trigonal MgLaCu2P2 (#164) by HSEsol -> incompressibility 95 GPa
monoclinic Y6P3TeS2 (#12), +3.38% shear strain between [100] and [010] by r2SCAN -> mean NN distance 2.767 Å, shortest P–neighbor distance in the first coordination shell 2.706 Å, distance from P to its farthest first-shell neighbor 2.854 Å